{"compound": "Ag2 Au1 In1", "space_group": "P3̄m1", "system": "(112̄0) facet, 9.1 Å thin film", "method": "GGA-PBEsol", "surface energy [J/m2]": 0.72}
{"compound": "Sr2MgRh4Ge3", "space_group": "P-4m2", "method": "r²SCAN", "lattice constant a [Å]": 4.244, "lattice constant c [Å]": 10.51}
{"compound": "Cu2 Ga3 Sc3", "space_group": "Cmcm", "method": "GGA-PBEsol", "density of states within about 0.4 eV of the Fermi level [states/eV per atom]": 0.667}
{"compound": "Rb2Se5", "space_group": "C2/m", "method": "HSE12", "calculated smallest direct gap [eV]": 2.113}
{"compound": "D022 NbAl₃", "method": "HSEsol", "density of states within about 0.4 eV of the Fermi level [states/eV per atom]": 0.120}
{"compound": "gamma-Nb₄N₃", "system": "substitutional Sc on the Nb site (4-fold site), 1 of 20 replaced", "method": "HSE06", "substitution energy [eV]": -0.51}
{"compound": "N6 Sc1 Zr5", "space_group": "C2/m", "system": "(010) facet, 14.5 Å thin film", "method": "HSE06", "remark": "doubtful", "density of states within about 0.2 eV of the Fermi level [states/eV per atom]": 0.275}
{"compound": "Pd1 Pt2 Ta1", "space_group": "Pmmn", "method": "GGA-PBEsol", "lowest optical phonon at the zone centre (negative if imaginary) [cm⁻¹]": 97.04}
{"compound": "ordered Zr₀.₅Ti₀.₅GeO₄", "space_group": "Cmm2", "system": "(100) facet, 9.6 Å thin film", "method": "HSE06", "surface energy [J/m2]": 1.02}
{"compound": "Fe4 Ru1 Zr5", "space_group": "P4/mmm", "system": "(110) facet, 8.9 Å thin film", "method": "MS0", "work function [eV]": 4.22}
{"compound": "Al1 Co4 Ni3", "space_group": "P4/mmm", "method": "PET-OMat-S (machine-learned potential)", "volume [Å³/atom]": 11.1}
{"compound": "Ag2Ga3Al6", "space_group": "R-3m", "system": "Hg substituting for Ga (site 1 of 2), 1 in 12", "method": "r²SCAN", "lattice constant a [Å]": 2.944, "lattice constant c [Å]": 73.20, "mean distance from the doped site to its 12 nearest neighbours [Å]": 2.920, "change in volume per atom [%]": 1.034}